DFT results

* TbCrO3 [Pnma]: r²SCAN+U (remark: 4f moments left out) net spin moment 0.00 μ_B/atom
* Ti3WC4 [P63/mmc], vacancy: C1: r²SCAN, with the LDA for the positron, unrelaxed positron lifetime with C1 missing 127 ps
* RbBiO3 [Fd-3m]: DFT (r2SCAN) formation energy from the elements -1.23 eV/atom
* Co4Si [P-1]: DFT (r2SCAN) atomic volume 10.6 Å^3/atom
* TiSi2 [I41/amd]: DFT (r2SCAN) shear modulus 114 GPa, Young's modulus E 267 GPa; vs expt.: TiSi2 (Fddd): shear modulus = 115 GPa; TiSi2 (ε): Young's modulus = 259 GPa (293 K)
* MnNi2Al3 [No. 164]: DFT (r2SCAN) volumetric mass density 5.55 g/cm³, formation energy ΔE_cp relative to the most competing phases 59 meV/atom, cohesive energy 4.38 eV/atom, D(E_F) 0.35 per eV per atom
* Ni2PtGa3 [P212121], (010) surface, no spin: DFT (r2SCAN) workfunction 4.53 eV
* TiV2Tc3 [No. 123]: DFT (r2SCAN) shear modulus 111 GPa, Young's modulus E 290 GPa
* Lu2Mn2O7 [Fd-3m]: r²SCAN+U volumetric mass density 8.04 g/cm³, formation energy ΔE_cp relative to the most competing phases -66 meV/atom
* CdMn3Si2O8 [No. 31]: r²SCAN+U volumetric mass density 4.54 g/cm³, formation energy ΔE_cp relative to the most competing phases 0 meV/atom
* Sr3SnSeS3(001) surface [No. 8]: DFT (r2SCAN) E_surf 0.36 J m-2
* Ga5V4O16(PO4)·H2O [No. 1]: DD-RSH-CAM with spin-orbit coupling theoretical minimum direct energy gap less the fundamental gap with the dielectric-dependent range-separated hybrid DD-RSH-CAM 0.02 eV
* TiW3(103) surface [No. 71]: DFT (r2SCAN) E_surf 3.42 J m-2
* Hf3WOs2N [No. 227]: DFT (r2SCAN) volumetric mass density 16.62 g/cm³, cohesive energy 7.81 eV/atom, D(E_F) 0.405 per eV per atom
* Y2NiSi3 [No. 70]: DFT (r2SCAN) mean energy for a set of vacant lattice sites 2.35 eV
* Sr10Ni5O19 [No. 12]: DFT (r2SCAN) highest magnetic moment on any atom 0.61 μ_B, magnetization 0.00 T, magnetic energy difference ΔE = E_other − E_FM (lowest-energy other order) -10 meV per magnetic atom
* Rb2Lu2Ti3O10 [No. 14]: DFT (r2SCAN) atomic volume 13.0 Å^3/atom
* AlMoS3 [No. 148]: DFT (r2SCAN) atomic volume 21.1 Å^3/atom
* CeY3N4 [No. 221]: DFT (r2SCAN) (remark: the magnetic order is undecided) net spin moment 0.00 μ_B/atom
* Ni13FeO14 [C2/m]: r²SCAN+U volumetric mass density 6.71 g/cm³, formation energy ΔE_cp relative to the most competing phases 11 meV/atom
* Mg8InTe6Se3 [No. 1]: HSEsol theoretical E_g (direct) 1.33 eV, theoretical E_g (with SOC) 1.05 eV, volumetric mass density 3.92 g/cm³, formation energy ΔE_cp relative to the most competing phases 72 meV/atom
* ScIn2(BO3)3 [P-3c1]: hybrid DFT (HSE06) atomic volume 10.3 Å^3/atom
* KNaGa2O(BO3)2 [No. 163]: DFT (r2SCAN) formation energy from the elements -2.33 eV/atom
* NaLiMgSiTe4(010) surface [No. 7]: r²SCAN+rVV10 VBM depth below vacuum 5.73 eV